Simulation summary

Ir(111) slab with a p(2×2) array of O adatoms in threefold fcc positions (¼ monolayer), C atom (bonded to 3 H and N; C-N 1.46 Å; one of 8 alike) of intact adsorbed Ta(NMe2)5, θ = 0.98 nm⁻²; PBEsol ΔSCF on r2SCAN+rVV10 geometries (remark: not checked against measurements; at best metastable, as a reacted form is lower); core-level C 1s binding-energy shift (relative to C bonded to 3 H and N in gaseous Ta(NMe2)5, after adding the adsorbate-free surface's work function) 0.46 eV
(101)-oriented α-cristobalite SiO$_{2}$ with a single-silanol surface concentration of 4.9 × 10¹⁴ cm⁻², C atom (in C13H17Hf; bonded to 3 H and C; one of 2 alike) of the adsorbed product of the step O-H* + Hf(MeCp)2Me(OMe) → O-Hf(MeCp)2Me* + MeOH, θ = 0.61 nm⁻²; r2SCAN ΔSCF on r2SCAN+rVV10 geometries (remark: not checked against measurements; the product may have lower forms); core-level C 1s binding-energy shift (relative to C bonded to 3 H and C in gaseous Hf(MeCp)2Me(OMe)) -0.27 eV; initial-state part of the C 1s shift (relative to C bonded to 3 H and C in gaseous Hf(MeCp)2Me(OMe)) 0.45 eV; final-state (screening) part of the C 1s shift (relative to C bonded to 3 H and C in gaseous Hf(MeCp)2Me(OMe)) -0.72 eV
bare Mo(110), C atom (in CH3; bonded to 3 H, and to 3 Mo of the surface) of the adsorbed product of the step OMe* → O* + CH3* (earlier: OMe is adsorbed alone), coverage 0.89 per nm²; PBEsol ΔSCF on r2SCAN+rVV10 geometries (remark: not checked against measurements; the product may have lower forms); core-level C 1s binding-energy shift (relative to C bonded to 3 H and O in gaseous MeOH, after adding the adsorbate-free surface's work function) -3.51 eV
amorphous Al$_{2}$O$_{3}$ bearing 7.2 OH groups per square nanometer, C atom (bonded to H and 2 C; C-C 1.41 Å; one of 3 alike) of intact adsorbed MgCp2, θ = 0.90 nm⁻²; HSE06 ΔSCF on r2SCAN+rVV10 geometries (remark: not checked against measurements; one small patch, and a learned potential made the glass; the surface is metastable, as it has a lower form; partly dissociated, with a bond stretched by over 18%; a bond of the surface opens); core-level C 1s binding-energy shift (relative to C bonded to H, 2 C and Mg in gaseous MgCp2) -2.11 eV
clean CoSi$_{2}$(111) surface with Si–Co–Si trilayer termination, C atom (bonded to H and C, and to Si and Co of the surface; one of 2 alike) of intact adsorbed C2H2, θ = 0.91 nm⁻²; RPBE ΔSCF on r2SCAN+rVV10 geometries (remark: not checked against measurements); core-level C 1s binding-energy shift (relative to C bonded to H and C in gaseous C2H2, after adding the adsorbate-free surface's work function) -2.85 eV
(2×1)-reconstructed Si(100) surface with each dimer atom capped by one H, C atom (in C2H4O2; bonded to 3 H and C) of reacted acetic acid (inserted into a surface Si-Si bond), θ = 0.85 nm⁻²; PBEsol ΔSCF on r2SCAN+rVV10 geometries (remark: not checked against measurements; other products may be lower); core-level C 1s binding-energy shift (relative to C bonded to 3 H and C in gaseous AcOH) -1.87 eV
model 4 of a 4H-SiC slab with SiO$_{2}$-covered polar surfaces, C atom (bonded to 1 C at 1.60 Å and 3 Si at 1.88 to 1.92 Å; 1.2 Å from the defect's centre; 1.3 Å into the 4H-SiC from the interface at the Si face (0001) of 4H-SiC) at a regular C-C bond with added H (charge -1; 0.5 Å into the 4H-SiC from the interface at the Si face (0001) of 4H-SiC) in a stack; PBEsol ΔSCF on HSE06 geometries (remark: atoms' shifts narrowly missed their lab check; one small model of the interface; the named bond stays whole, and another breaks); core-level C 1s binding-energy shift (relative to the same atom without the defect) -0.62 eV; initial-state part of the C 1s shift (relative to the same atom without the defect) -0.73 eV; final-state (screening) part of the C 1s shift (relative to the same atom without the defect) 0.11 eV
hydroxylated monoclinic HfO2(001), with 7.6 bridging OH per nm², C atom (in C8H25HfN4; bonded to 3 H and N; C-N 1.45 Å; one of 6 alike) of reacted Hf(NMe2)4 (turned into C8H25HfN4 (with H from the slab, on Hf and O)), coverage 0.95 per nm²; PBEsol ΔSCF on r2SCAN+rVV10 geometries (remark: not checked against measurements; other products may be lower); core-level C 1s binding-energy shift (relative to C bonded to 3 H and N in gaseous Hf(NMe2)4) 0.02 eV
Ru(0001), with a quarter layer of O in hcp hollows (2×2), C atom (bonded to 3 H and C; one of 3 alike) of intact adsorbed NEt3, coverage 0.99 per nm²; PBEsol ΔSCF on r2SCAN+rVV10 geometries (remark: not checked against measurements; the hole is probably overscreened in this small cell); core-level C 1s binding-energy shift (relative to C bonded to 3 H and C in gaseous NEt3, after adding the adsorbate-free surface's work function) -0.13 eV